Simulation summary

crystal; symmetry; system; functional; remark; result
rutile germanium(IV) oxide; -; point defect V_Ge, charge -2, spin 1, about Ci symmetry, nucleus: Ge with 6 O at 1.77 to 1.95 Å, 3.5 Å from the atom with the most spin, mean of 2 alike; PBEsol on HSE06 geometries; the isotropic part lacks core polarization; "isotropic ⁷³Ge hyperfine coupling a 1.41 MHz; axial ⁷³Ge hyperfine coupling b (A∥ = a + 2b) -0.02 MHz"
amorphous ternary oxide containing gallium and zinc in a mole ratio of 1 to 5; -; Zn atom (bonded to 3 O at 1.85 to 1.91 Å), quenched structure 1, no defects; HSE06 on r²SCAN geometries; "such values missed their lab check; a learned potential made the glass"; quadrupole coupling C_Q of ⁶⁷Zn 56.0 MHz
monoclinic HfO2; P21/c; F on O's site next to N on O's site, charge -1, spin 1/2, on the O site with 4 Hf at a mean 2.20 Å and the O site with 3 Hf at a mean 2.08 Å, about C1 symmetry, nucleus: Hf with 7 O at 2.05 to 2.26 Å, 5.65 Å from the atom with the most spin; PBEsol on HSE06 geometries; "hardly checked against measurements for such a metal; the orbital term is left out, and may be large; the isotropic part lacks core polarization"; "isotropic ¹⁷⁷Hf hyperfine coupling a 18.5 MHz; axial ¹⁷⁷Hf hyperfine coupling b (A∥ = a + 2b) -0.57 MHz"
bare, unpassivated (110) RuAl; -; "surface Al atom (bonded to 6 Ru and 4 Al, and to Ga of the adsorbate; 0.1 Å below the adsorbate-free surface's top heavy atom) beside intact adsorbed GaEt3, adsorbate coverage of 1.00 per nm²"; r²SCAN ΔSCF on r²SCAN+rVV10 geometries; "its lab check passed, but had no case like this; partly dissociated, with a bond stretched by over 18%; at best metastable, as a reacted form is lower"; "core-level Al 2p3/2 binding-energy shift (relative to the substrate's own line) 0.16 eV; initial-state part of the Al 2p3/2 shift (relative to the substrate's own line) 0.32 eV; final-state (screening) part of the Al 2p3/2 shift (relative to the substrate's own line) -0.16 eV"
OH-terminated amorphous Al₂O₃ (7.2 OH nm⁻²); -; "Cl atom (no bond to the surface; accepting 4 H bonds from O) of reacted SiMe2Cl2 (split into C2H6ClSi (on O) and Cl (with no bond to the surface)), adsorbate coverage of 0.90 per nm²"; HSE06 ΔSCF on r²SCAN+rVV10 geometries; "not checked against measurements; one small patch, and a learned potential made the glass; the surface is metastable, as it has a lower form; other products may be lower"; core-level Cl 2p3/2 binding-energy shift (relative to Cl bonded to Si in gaseous SiMe2Cl2) -2.84 eV
isolated neutral O–Cs diatomic system; -; lowest state found, E(AB) − E(A) − E(B); scalar-relativistic r²SCAN; not checked against measurements; "interaction energy (0.5 Å apart) 868.3 eV; interaction energy (0.6 Å apart) 496.6 eV; interaction energy (0.7 Å apart) 303.2 eV; interaction energy (0.8 Å apart) 190.4 eV; interaction energy (0.9 Å apart) 117.6 eV; interaction energy (1 Å apart) 70.61 eV"
Si0.5Ge0.5(100)-(2×1), with one H on each dimer atom; -; reaction Si-H* + Hf(NEtMe)4 → Si-Hf(NEtMe)3* + HNEtMe (ligand exchange on a hydrogen-ended surface), 1.22 nm² cell; transition-state theory on r²SCAN+rVV10; "not checked against measurements; a lower path may exist; one random arrangement of the alloy; the products lie above the transition state"; "log10 of the rate constant of crossing the barrier in s⁻¹ (from the adsorbed state, 100 °C) 5.1; log10 of the rate constant of crossing the barrier in s⁻¹ (from the adsorbed state, 200 °C) 6.7; log10 of the rate constant of crossing the barrier in s⁻¹ (from the adsorbed state, 300 °C) 7.7; log10 of the rate constant of crossing the barrier in s⁻¹ (from the adsorbed state, 400 °C) 8.5"
interstitial H in amorphous In-Ga-Zn-O with an In:Ga:Zn atomic ratio of 2:1:1; -; 171-atom cell, configuration 4, Fermi energy at the conduction band edge, ½H₂ reference; HSE06 (relaxed in HSE06); "a learned potential made the glass; the activation energy is too high, to judge by measurements"; lowest formation energy plus long-range migration barrier (charge +1) 0.00 eV
the gas-phase dissociative ionization e⁻ + SiOF(OH) → SiF(OH) + O⁺ + 2 e⁻; -; -; r²SCAN-D4//ωB97X-D3(BJ); not checked against measurements; thermochemical threshold energy at 0 K 19.34 eV
gaseous IrCp(CO)(OH2); -; name: aqua(carbonyl)(cyclopentadienyl)iridium; binary-encounter-Bethe (BEB) theory on Hartree-Fock orbitals with an ωB97M-V threshold; "not checked against measurements; Hartree-Fock's electronic state may differ from DFT's"; "total electron-impact ionization cross section at 50 eV 21.1 Å²; total electron-impact ionization cross section at 70 eV 22.4 Å²; total electron-impact ionization cross section at 100 eV 22.0 Å²; total electron-impact ionization cross section at 200 eV 17.8 Å²; total electron-impact ionization cross section at 500 eV 10.6 Å²; total electron-impact ionization cross section at 1000 eV 6.50 Å²"
SiCl₃N(CH₃)₂(a) → N(CH₃)₂(a) + SiCl₃(a) at the Si-terminated NbSi₂(101̄2) surface; -; -; harmonic transition-state theory on optB88-vdW//rev-vdW-DF2; the same calculation in rev-vdW-DF2 missed its lab check on barriers; "log10 of the forward rate constant in s⁻¹ (200 °C) -0.4; log10 of the forward rate constant in s⁻¹ (300 °C) 1.8; log10 of the forward rate constant in s⁻¹ (400 °C) 3.4; log10 of the backward rate constant in s⁻¹ (300 °C, per site at unit coverages) -4.9; log10 of the reaction probability per collision from the gas (300 °C) -9.1"
iridium; Fm3̄m; exchange of a solute Rh atom with a neighboring Ir vacancy, hop length 2.72 Å, hop vector (0, 0.5, 0.5) in units of the lattice vectors a, b, c; RPBE + a wind-force scattering model; "the same calculation in r2SCAN missed its lab check; the calculated sign isn't robust; its sign is often wrong in transition metals"; electron-wind coefficient K, the wind's effective charge times the resistivity (negative if pushed along the electron flow) (current along the jump) -1 μΩ cm
clean W(110); -; "reaction Hf(MeCp)2Me(OMe) → Hf(MeCp)2(OMe)* + Me* (Hf(MeCp)2Me(OMe) = methoxo(methyl)bis(methylcyclopentadienyl)hafnium) at a full inhibitor layer of acetylacetone (enol) (bound by Hacac → C5H7O2* + ½ H2; 2.7 per nm²), less one molecule per cell,, lateral cell area 1.48 nm², under 10 Pa of gas"; transition-state theory on rev-vdW-DF2//r²SCAN+rVV10; "not checked against measurements; no saddle was found; the products lie above the transition state; with estimated vibrations"; log10 of the forward rate per site in s⁻¹, ignoring the reverse reaction (250 °C) -1.7
gaseous Ir(NH2)2; -; name: diamidoiridium; ωB97X-D3(BJ); -; "Hirshfeld charge on the Ir atom 0.11 e; Hirshfeld charge on each amido ligand -0.06 e; Hirshfeld spin population on the Ir atom 1.01; Hirshfeld spin population on each amido ligand 0.00"
SiHCl₂(ads) on TiSi(210) (Si-term., b < c < a); -; -; rev-vdW-DF2; this method missed its lab check; formation energy (against HCl(g), SiH4(g) and H2(g)) -3.04 eV
ZnInGaO4; R3m; Co on Ga's site, ordered model, neutral, 2 unpaired electrons, 1e20 defects/cm³, averaged over directions; HSE06 (partly with r²SCAN force constants) + T-matrix and Boltzmann transport; "the same calculation in r2SCAN missed its lab check; leaves out scattering by the defect's spin or reorientation; the real, disordered material conducts heat much less well"; "lattice thermal conductivity at 300 K (free paths limited by boundaries to 20 nm) 5.78 W/(m K); lattice thermal conductivity at 300 K (free paths limited by boundaries to 100 nm) 10.5 W/(m K); lattice thermal conductivity at 300 K (free paths limited by boundaries to 1000 nm) 17.9 W/(m K)"